Calculated properties

PET-OMat-S (machine-learned potential) gives CoGe$_{2}$Hf$_{2}$NiSi$_{2}$ (P1) (P1 ordered phase, 50% dissimilar pairs) a mean atomic volume of 14.9 Å³ per atom.